Simulation summary

At the OFR2 level, SrAg₂Ga (R3̄m) (-1.6% uniaxial strain along [1-100]) shows an electronic density of states near the Fermi level (within about 0.2 eV) of 0.489 states/eV per atom and a mean Fermi velocity ⟨v_F⟩ of 6.863 10⁵ m/s. At the r2SCAN level, Zr4CN3 (Amm2) shows an electrical resistivity at 300 K of 93.0 micro-ohm cm. At the LDA level, Sc₃CuO (Pm3̄m) (remark: without LO-TO splitting) shows a maximum zone-center phonon frequency (no LO-TO splitting) of 554 cm^-1. At the PBEsol level, Pt2Co5NiGe4 (Fmm2) shows an electronic density of states near the Fermi level (within about 0.4 eV) of 0.998 states/eV per atom, an electron spin polarization in an energy window around E_F of -56.70 % and a maximum spin magnetic moment on a single atom of 1.092 μB. According to PBEsol, Sc₄SbGaN₂ (P6̄m2) has a density ρ of 5.213 g cm⁻³, a mean NN distance of 2.401 angstrom, a cell length a of 3.247 angstrom, a c lattice constant of 13.93 angstrom and a mean distance between the antimony site and the 12 closest atoms of 3.125 angstrom. At the HSE06 level, ZnPbP2 (I-42d) shows a calculated lowest direct band-gap energy E_dir of 0.569 eV. At the r2SCAN level, CrC₂ (P6/mmm) (remark: not the ground state) shows a volume of 8.0 Å³/atom. According to r2SCAN, CuInBr₄ (I4̄) (remark: without LO-TO splitting) has a maximum zone-center phonon frequency (no LO-TO splitting) of 218 cm^-1.